DFT results

Ca2N4WZn (space group Pmn21, #31)
functional: DFT (r2SCAN)
remark: without LO-TO splitting
ω_max(Γ): 915 cm⁻¹